r2SCAN run on bulk SiGe (F-43m) in which Mn substitutes for 6.25% of the Ge (N_Mn = 1.5×10²¹ cm⁻³), ordered alloy, periodic array of neutral dopants, at the undoped r2SCAN lattice, site symmetry -43m (remark: not checked against measurements) finished: average Mn nearest-neighbor distance = 2.414 Å, Mn displacement from the substitutional site = 0.00 Å, net magnetisation per impurity atom = 3 μB, average nearest-neighbor distance of the replaced atom in the undoped crystal = 2.402 Å